| formula | theory | remark | result | measured |
|---|---|---|---|---|
| GaN channel with an a-Mg$_{0.7}$Dy$_{0.3}$O$_{1.15}$ dielectric | r²SCAN | a learned potential made the glass | ρ (insulator) 5.040 g/cc; optical permittivity of the dielectric 3.250 | - |
| LaGa$_{2}$(10-12) on a NbRh$_{3}$(100) substrate | r²SCAN+rVV10 | - | W$_{sep}$ 3.76 J/m^2; minimum distance across the interface d$_{min}$ 2.44 Å; contact potential difference Φ(LaGa$_{2}$) − Φ(NbRh$_{3}$) -0.58 eV | - |
| Ag$_{3}$Al/a-HfSiO$_{4}$ interface | r²SCAN | a learned potential made the glass; this method failed a lab check: effective work function on HfO₂ | effective work function (EWF) 4.126 eV | - |
| 4H-SiC channel with an a-Mg$_{2}$Sc$_{2}$O$_{5}$ dielectric | r²SCAN with hybrid band edges | a learned potential made the glass; this method failed a lab check: barrier for electrons | electron barrier height 0.467 eV | - |
| P6/mmm NbAu2(10-10) on P42/mmc PtS(112) | r²SCAN+rVV10 | this method failed a lab check: work of separation | W$_{sep}$ 3.39 J/m^2 | - |
| TmAu(110) on a ScAlO$_{3}$(100) substrate | r²SCAN+rVV10 | this method failed a lab check: work of separation | W$_{sep}$ 2.25 J/m^2 | - |
| Pt(111)/AlF$_{3}$(11−20) interface | r²SCAN+rVV10 with HSE06 band edges | - | Schottky barrier to the conduction band 2.47 eV | - |
| β-(Al$_{0.125}$Ga$_{0.875}$)$_{2}$O$_{3}$–β-Al$_{0.25}$In$_{0.25}$Ga$_{1.5}$O$_{3}$ heterointerface, pseudomorphic on β-Ga$_{2}$O$_{3}$(−201) | a dielectric-dependent hybrid with spin–orbit coupling | - | conduction band discontinuity ΔE$_{c}$ (positive if higher in β-Al$_{0.25}$In$_{0.25}$Ga$_{1.5}$O$_{3}$) -0.091 eV; computed band gap E$_{g}$ of β-(Al0.125Ga0.875)2O3 5.247 eV; computed band gap E$_{g}$ of β-Al$_{0.25}$In$_{0.25}$Ga$_{1.5}$O$_{3}$ 5.051 eV | - |
| Cu(111) on a Ba$_{3}$V$_{2}$O$_{8}$(0001) substrate | r²SCAN+rVV10 | this method failed a lab check: work of separation | W$_{sep}$ 0.41 J/m^2 | - |
| CuInSe$_{2}$(101)/ZnSnAs$_{2}$(101), fit 2 | r²SCAN+rVV10 | this method missed its lab check | valence band discontinuity ΔE$_{v}$ (positive if higher in CuInSe$_{2}$) -0.06 eV; conduction band discontinuity ΔE$_{c}$ (positive if higher in CuInSe$_{2}$) -0.32 eV | - |
| GaAsSb (50% Sb)–InAlAs (50% In) heterointerface, pseudomorphic on In$_{0.5}$Ga$_{0.5}$As(001) | HSE06 with spin–orbit coupling | - | conduction band discontinuity ΔE$_{c}$ (positive if higher in In$_{0.5}$Al$_{0.5}$As) 0.009 eV; valence band discontinuity ΔE$_{v}$ (positive if higher in GaAs$_{0.5}$Sb$_{0.5}$) 0.679 eV; computed band gap E$_{g}$ of GaAs$_{0.5}$Sb$_{0.5}$ 0.759 eV; computed band gap E$_{g}$ of In$_{0.5}$Al$_{0.5}$As 1.448 eV | - |
| PtSTe/PtTeSe heterobilayer | r²SCAN+rVV10 with HSE06 band edges | this method failed a lab check: barrier for holes | valence band discontinuity ΔE$_{v}$ (positive if higher in PtTeSe) -0.429 eV | - |
| GaP(111)B/AlP(111)A, fit 3 | HSE06 | not checked against measurements | valence band discontinuity ΔE$_{v}$ (positive if higher in GaP) 0.60 eV; conduction band discontinuity ΔE$_{c}$ (positive if higher in GaP) 0.56 eV | the interface of AlP with GaP (zincblende): valence band offset 0.55 eV (GaP's edge is the higher) |
| P-6m2 WC(10-10) on P-3m1 Rb2PtC2(10-10) | r²SCAN+rVV10 with HSE06 band edges | this method failed a lab check: a barrier's change between two metals on one substrate | Schottky barrier to the conduction band 1.39 eV; Schottky barrier to the valence band 0.10 eV | - |
| InP(110)/Te$_{2}$O$_{5}$(001) | r²SCAN+rVV10 with HSE06 band edges | - | valence band discontinuity ΔE$_{v}$ (positive if higher in InP) 2.00 eV; conduction band discontinuity ΔE$_{c}$ (positive if higher in InP) 0.05 eV | - |
| Si(111)/NaNO$_{3}$(0001) | r²SCAN+rVV10 with HSE06 band edges | - | valence band discontinuity ΔE$_{v}$ (positive if higher in Si) 3.34 eV; conduction band discontinuity ΔE$_{c}$ (positive if higher in Si) -0.68 eV | - |